First-principles data

## Ho6OsO12 in R-3
r²SCAN results
largest spin moment within a sphere without 4f moments: 0.90 μB

## Nd₂Co₂SiC in Immm
r²SCAN results
largest spin moment within a sphere without 4f moments: 0.77 μB